DFT results

Ga$_{2}$AlPAs$_{2}$ (Imm2, #44) was studied in HSE06@PBE, where its calculated lowest direct band-gap energy E$_{dir}$ equals 1.942 eV. Within r²SCAN, the (100) face of scandium cobalt silicide Sc$_{2}$Co$_{2}$Si (C2/c, #15) (slab thickness = 12.7 Å) is found to have a surface formation energy of 1.9 J/m^2. Within r²SCAN, the Hf$_{4}$ZrC$_{2}$N$_{3}$(100) surface (C2/m, #12) (slab thickness = 9.3 Å) is found to have a vacuum work function of 3.8 eV. Within r2SCAN+rVV10, cobalt substituting for nickel (Co$_\text{Ni}$) in Sc-Ni-Ga compound ScNi$_{4}$Ga (F-43m, #216) (on 1 of 16 sublattice sites) is found to have a substitution energy of 0.6 eV. Within r²SCAN, a neutral iron-on-rhodium antisite (Fe$_\text{Rh}$) in Fe-Rh-Al compound FeRh$_{2}$Al$_{3}$ (P4/mmm, #123) (cell size N$_{atoms}$ = 24) (remark: doubtful) is found to have a mean outward NN displacement Δr around the defect of -0.050 Å and a greatest distance moved by any host atom of 0.138 Å. Within PBEsol+DMFT, the (0001) face of Co-Al compound CoAl$_{3}$ (P6$_{3}$/mmc, #194) (slab thickness = 7.5 Å) is found to have a calculated bandgap energy of 0.0 eV. the Sc$_{4}$SiPS$_{2}$(100) surface (I-4m2, #119) (slab thickness = 13.1 Å) was studied in LDA (remark: doubtful: it includes the strain energy of another functional's geometry), where its surface formation energy equals 1.0 J/m^2. Within TPSSh, ordered Rb$_{2}$Al$_{1.5}$In$_{1.5}$ (Imm2, #44) is found to have a calculated bandgap energy of 0.4 eV. Within PBEsol, the (010) surface of TaAs2 (C2/m) (5.1 Å film) is found to have a surface formation energy of 1.9 J/m^2. The (001) face of sodium rhenium fluoride NaReF$_{6}$ (Fm-3m, #225) (slab thickness = 8.4 Å) was studied in r²SCAN, where its surface formation energy equals 0.1 J/m^2. Within HSE12s, a neutral ruthenium monovacancy (V$_\text{Ru}$) in barium ruthenium iridium germanide BaRuIrGe$_{2}$ (I-4m2, #119) (cell size N$_{atoms}$ = 25) is found to have an average DOS within approximately ±0.4 eV of the Fermi level of 0.348 states/eV per atom. Measurements on bulk CuBiS2 (Pnma) find a band gap of 1.65 eV. Within r2SCAN+D4, the (010) face of copper bismuth sulfide CuBiS$_{2}$ (Fdd2, #43) (slab thickness = 9.7 Å) (remark: doubtful: the cells may differ in a second way, such as a distortion that only some of them made, so their differences needn't come from the stated change) is found to have a calculated bandgap energy of 0.8 eV. Within PET-OMat-S (machine-learned potential), the rubidium potassium copper phosphide Rb$_{3}$K$_{2}$CuP$_{2}$ (R-3m, #166) is found to have a G$_{H}$ of 11.76 GPa, a VRH Young's modulus of 28.67 GPa, a C$_{11}$ of 32.39 GPa, a C$_{12}$ of 12.46 GPa, a C$_{13}$ of 5.31 GPa and a C$_{33}$ of 42.38 GPa. Within WC, the (100) face of Mg-Sc compound Mg$_{5}$Sc$_{3}$ (I4/mmm, #139) (slab thickness = 12.6 Å) (remark: doubtful: it includes the strain energy of another functional's geometry) is found to have a surface formation energy of 1.1 J/m^2. A neutral indium-on-magnesium antisite (In$_\text{Mg}$) in magnesium titanium indium carbide MgTi$_{4}$InC$_{2}$ (P-6m2, #187) (cell size N$_{atoms}$ = 32) was studied in TM, where its average DOS within approximately ±0.4 eV of the Fermi level equals 0.560 states/eV per atom. Within HSE06, Sr3AlGaAs4 (C2) is found to have an E$_{f}$ of -1.1 eV/atom. The (100) face of titanium niobium oxide TiNbO$_{4}$ (Pmma, #51) (slab thickness = 7.8 Å) was studied in r2SCAN+D3(BJ) (remark: doubtful: it includes the strain energy of another functional's geometry), where its surface formation energy equals 0.6 J/m^2. Within r²SCAN, the ordered Ga$_{0.8}$Al$_{0.2}$P(11-20) surface (R3m, #160) (slab thickness = 3.8 Å) is found to have a surface formation energy of 0.7 J/m^2. A neutral silicon-on-nickel antisite (Si$_\text{Ni}$) (4-fold site) in lanthanum nickel silicide LaNi$_{2}$Si$_{2}$ (P4/nmm, #129) (cell size N$_{atoms}$ = 30) was studied in PBEsol, where its average DOS within approximately ±0.4 eV of the Fermi level equals 0.529 states/eV per atom. Within optPBE-vdW, neutral interstitial oxygen (O$_\text{i}$) in Mg-W-Rh compound Mg$_{2}$WRh$_{3}$ (P4/mmm, #123) (24 atoms per supercell, pure elements as reference) (remark: doubtful: it includes the strain energy of another functional's geometry) is found to have a formation energy of -2.0 eV. Pd substituting for Ni in NiSeS (P213) (1 in 8) was studied in PET-OMat-S (machine-learned potential), where its substitution energy equals 0.1 eV. ordered Si$_{0.5}$Ge$_{0.25}$Sn$_{0.25}$ (Ama2, #40) was studied in r2SCAN-L, where its E$_{f}$ equals 0.2 eV/atom. Within r2SCAN+SOC, the (11-20) surface of LaYBiTe (R3m) (6.7 Å film) (remark: doubtful: it includes the strain energy of another functional's geometry) is found to have a surface formation energy of 0.9 J/m^2. Within MACE-MPA-0 (machine-learned potential), the (001) face of titanium chromium nitride Ti$_{4}$CrN$_{5}$ (I4/mmm, #139) (slab thickness = 10.4 Å) (remark: not the ground state) is found to have a surface formation energy of 1.1 J/m^2.